First-principles data

## AlGa5N6 [Cmmm, No. 65]
PBEsol results
Debye temperature from elastic constants: 763.9 K

## Ag3NaBr3I [P4/mmm, No. 123]
PET-OMAD-S (machine-learned potential) results
Debye temperature from elastic constants: 155.6 K

## CoSrS2O8 [C2/m, No. 12]
PBEsol results
Debye temperature from elastic constants: 377.8 K

## CsRbH2 [R3m]
PBEsol+D4 results
Debye temperature from elastic constants: 167.7 K

## LuInGa2N4 [P3m1]
PBEsol results
Debye temperature from elastic constants: 383.9 K

## SnSiO4 [P63]
rigid-ion Morse (force field) results
remark: doubtful
Debye temperature from elastic constants: 359.5 K

## InZnCsBr6 [P312, No. 149]
PBEsol results
Debye temperature from elastic constants: 123.0 K

## Sr4TeSe3 [R-3m, No. 166]
PBEsol results
Debye temperature from elastic constants: 250.3 K

## RuPt2Ag [P4/mmm]
PBEsol results
Debye temperature from elastic constants: 323.8 K

## NbTaMo2C4 [Pmm2, No. 25]
PBEsol results
Debye temperature from elastic constants: 615.4 K

## InPdAuLa [R3m, No. 160]
PBEsol results
Debye temperature from elastic constants: 194.2 K

## La2SrS2F4 [I4/mmm, No. 139]
PBEsol results
Debye temperature from elastic constants: 379.2 K